Computed values

According to rev-vdW-DF2, the Cl adatom on the Si-terminated TaSi2(10-12) surface (1.0 Cl atoms/nm², most stable site) (remark: a host atom moved far off its site) has a lowest of the three vibrational frequencies of Cl (host atoms fixed) of 125 1/cm, a median of the three chlorine vibration frequencies in the rigid-lattice approximation of 189 1/cm and a Cl local vibrational mode (LVM) frequency, highest of three, host frozen of 242 1/cm.